Simulation summary

Q: What does r²SCAN+rVV10 give for a wurtzite ZnO(0001) thin-film capacitor with its top and bottom Al(111) electrodes shorted together (8 cation planes thick, fcc Al strained to fit the film, single domain) (remark: not checked against measurements; an electrode reconstructed; an interface reacted; sensitive to the k-mesh; carriers spilled into the film in r2SCAN+rVV10, so barriers and fields reflect a pinned band edge, not the interface)?
A: The Ez in the film (+z along the out-of-plane polarization) is 0.7 MV/cm.

Q: What does r²SCAN+rVV10 give for the reaction Cu* + Cl* + HCOOH(g) → Cu(HCOO)* + HCl(g) at a top Cu atom (originally bonded to 4 Cl) on CuCl2(001) (1.67 nm² cell) (remark: not checked against measurements; a lower magnetic state may exist)?
A: The reaction energy of ligand uptake is 0.63 eV.

Q: What does scalar-relativistic PBE0 give for the Li + Ba system (two neutral atoms in free space) (lowest state found, E(AB) − E(A) − E(B)) (remark: not checked against measurements)?
A: The V(r = 0.8 Å) is 98.87 eV, the V(r = 0.9 Å) is 67.23 eV, the V(r = 1 Å) is 47.16 eV, the V(r = 1.1 Å) is 33.57 eV, the V(r = 1.2 Å) is 23.96 eV and the V(r = 1.3 Å) is 17.05 eV.

Q: What does ωB97M-V//ωB97X-D3(BJ) give for the gas-phase dissociation RhCp(C2H4)(CO)⁺ → RhCp(C2H4)⁺ + CO (remark: not checked against measurements; far from the other functionals)?
A: The ΔE_diss(0 K) is 1.48 eV.